Simulation summary

## Co (space group Fm-3m)
WC results
net magnetic moment: 1.62 μB per atom
experimental value: saturation moment per atom = 1.7 μB (close-packed cubic)

## Ir2PtPdSi4 (space group Pm), In substituting for Si (site 4 of 4), 25% In
GGA-PBEsol results
density of states within about 0.4 eV of the Fermi level: 0.275 states/eV per atom

## In2AlPAs2 (space group P3m1), Cd_In defect (next to 1 As and 3 P), 1 out of 8
PET-OMat-S (machine-learned potential) results
substitution energy: 0.66 eV

## InAlPAs (space group R3m), (11-20) surface, 8.2 Å film
HSE06@PBE results
theoretical band gap: 1.93 eV

## orthorhombic MnP, (001)-oriented surface, 5.8 Å thick film
GGA-PBE results
surface energy: 1.96 J/m²

## Th2Cu, slab model of the (101) surface, thickness ~9 Å, Zn replacing the outermost Cu atoms
GGA-PBEsol results
density of states within about 0.2 eV of the Fermi level: 1.349 states/eV per atom

## Al2PAs (space group R3m), (11-20)-oriented surface, 3.9 Å thick film
GGA-PBEsol results
surface energy: 0.73 J/m²

## Ba2ZrTiO6 (space group P4mm)
GGA-PBE results
volume: 14.3 Å³ per atom

## MoRuN2 (space group Pnnm), (100)-oriented surface, 9.9 Å thick film
GGA-PBE results
work function: 4.78 eV

## ScAl3N4 (space group Cm), (010) surface, 6.4 Å film
PET-OMat-S (machine-learned potential) results
surface energy: 1.71 J/m²

## FePd (space group R-3m), (11-20)-oriented surface, 5.3 Å thick film
GGA-PBE results
work function: 4.21 eV

## SrCu2O3 (space group Pmmn)
GGA-PBEsol results
density of states within about 0.4 eV of the Fermi level: 0.314 states/eV per atom

## Sc3In2AlN6 (space group C2/m)
GGA-PBEsol results
formation energy: -1.15 eV per atom

## Bi3Se4 (space group R-3m), As_Bi defect (site 1 of 2), 1 out of 12
PBE+D3(BJ) results
substitution energy: 0.79 eV

## GaAlNAs (space group P3m1)
PET-OMat-S (machine-learned potential) results
formation energy: -0.35 eV per atom

## FeCo3PtNi3 (space group P-4m2)
GGA-PBEsol results
lattice constant a: 3.550 Å
lattice constant c: 7.066 Å
density: 11.26 g/cm³
mean distance to the nearest neighbour: 2.469 Å
mean distance from Pt to its 12 nearest neighbours: 2.538 Å